W3Ge (space group Pm-3n), neutral W vacancy, 32-atom cell, W-rich / PET-OMat-S (machine-learned potential) / formation enthalpy: 1.28 eV
Sn5Ge3Si4 (space group P3m1), substitutional As impurity at the Ge site (next to 3 Ge and 1 Sn), 1-in-9 replacement / DFT-HSE06 / computed E_gap (HOMO-LUMO): 0.000 eV
Si3CGe2 (space group P3m1) / DFT (LDA) / DOS within ~0.4 eV of EF: 0.131 states/eV per atom
ordered Hg0.5Zn0.5S (space group R3m), (11-20) surface plane, 4.0 Å thick layer / DFT-HSE06 / CBM depth below vacuum: 3.61 eV
ferroelectric LiTaO3 (space group R3c), Sc substituting for Li, 1 in 8 / LC-ωPBE (remark: doubtful: the moment doesn't fit the electron count, so bands are partly filled on this k-mesh) / computed width of the largest electronic gap close to EF: 7.238 eV / computed E_gap (HOMO-LUMO): 0.000 eV / net spin magnetisation per cell: 0.500 μ_B / largest atomic spin magnetic moment: 0.154 μ_B; vs measured: undoped LiTaO3 (R3c): band gap 4.7 eV
Sr2MgS2I2 (space group I4/mmm) / DFT-PBEsol / mean clamped-ion dielectric constant: 4.911 / n∞ (orientational average): 2.216 / refractive index difference ne − no: 0.027
KBr3 (space group R-3m), Cl substituting for Br (2-fold site), 1 in 24 / r2SCAN+rVV10 / substitution energy E_sub: 0.26 eV
ScIn2Hf4N7 (space group C2/m), neutral N vacancy (next to 6 Hf), periodic cell with 28 atoms / DFT-r2SCAN / mean outward relaxation of the nearest neighbours around the defect: 0.050 angstrom / largest atomic shift in the host crystal: 0.104 angstrom
CoGe2 (space group I4/mcm), (101) surface plane, 7.5 Å thick layer / DFT-HSE06 / work function Φ: 4.73 eV
KZnSb (space group P-6m2) / DFT-r2SCAN / lattice parameter along the a axis: 4.510 angstrom / unit cell dimension c: 5.367 angstrom
AgBi2S3F (space group P21/m), (010) surface plane, 5.9 Å thick layer / DFT-PBEsol / CBM depth below vacuum: 4.22 eV
monoclinic As2Se3 (space group P21/c), Ga substituting for As (site 1 of 2), 1 in 16 / DFT (LDA) (remark: doubtful: it includes the strain energy of another functional's geometry) / substitution energy E_sub: -0.47 eV